First-principles data

At the transition-state theory on PBEsol with r2SCAN+rVV10's prefactor level, a single Co adatom at an A step (with a square microfacet) of Ag(111) (remark: the same calculation in r2SCAN+rVV10 missed its lab check on barriers) shows a per-path rate constant for interlayer hopping down the step at 25 °C of 49 s⁻¹, a per-path rate constant for interlayer hopping down the step at 100 °C of 6900 s⁻¹, a per-path rate constant for interlayer hopping down the step at 250 °C of 1.9e+06 s⁻¹ and a per-path rate constant for interlayer hopping down the step at 400 °C of 4.4e+07 s⁻¹.

According to transition-state theory on r2SCAN+rVV10 with PBEsol's prefactor, a single Sb adatom at a B step (with a triangular microfacet) of Rh(111) (remark: this method missed its lab check on barriers; the slab's magnetism may be an artefact) has a per-path rate constant for interlayer hopping down the step at 25 °C of 5.0 s⁻¹, a per-path rate constant for interlayer hopping down the step at 100 °C of 1100 s⁻¹, a per-path rate constant for interlayer hopping down the step at 250 °C of 480000 s⁻¹ and a per-path rate constant for interlayer hopping down the step at 400 °C of 1.4e+07 s⁻¹.

At the transition-state theory on PBEsol with r2SCAN+rVV10's prefactor level, a single Ti adatom at an A step (with a square microfacet) of Cu(111) (remark: the same calculation in r2SCAN+rVV10 missed its lab check on barriers; the adatom is metastable, as it's lower once it enters or rearranges the surface) shows a per-path rate constant for interlayer hopping down the step at 25 °C of 0.00013 s⁻¹, a per-path rate constant for interlayer hopping down the step at 100 °C of 0.22 s⁻¹, a per-path rate constant for interlayer hopping down the step at 250 °C of 1100 s⁻¹ and a per-path rate constant for interlayer hopping down the step at 400 °C of 120000 s⁻¹.

At the transition-state theory on RPBE with PBEsol's prefactor level, a single Rh adatom at an A step (with a square microfacet) of Pd(111) (remark: the same calculation in r2SCAN+rVV10 missed its lab check on barriers; the adatom is metastable, as it's lower once it enters or rearranges the surface; the slab's magnetism may be an artefact) shows a per-path rate constant for interlayer hopping down the step at 25 °C of 180 s⁻¹, a per-path rate constant for interlayer hopping down the step at 100 °C of 19000 s⁻¹, a per-path rate constant for interlayer hopping down the step at 250 °C of 4e+06 s⁻¹ and a per-path rate constant for interlayer hopping down the step at 400 °C of 7.6e+07 s⁻¹.

At the transition-state theory on RPBE with PBEsol's prefactor level, an isolated In atom adsorbed at the B-type ledge of Hf(0001) (triangular microfacet geometry) (remark: the same calculation in r2SCAN+rVV10 missed its lab check on barriers) shows a per-path rate constant for interlayer hopping down the step at 25 °C of 2.3 s⁻¹, a per-path rate constant for interlayer hopping down the step at 100 °C of 560 s⁻¹, a per-path rate constant for interlayer hopping down the step at 250 °C of 290000 s⁻¹ and a per-path rate constant for interlayer hopping down the step at 400 °C of 9.3e+06 s⁻¹.